Calculated properties

## substitutional beryllium on an tantalum site in a-Ta₃₆Si₁₄N₅₀, average over sites
PBEsol on r2SCAN geometries results
remark: not checked against measurements; a learned potential made the glass; only 1 site gave a value
E_sub (vs. bulk Be and bulk Ta): 0.68 eV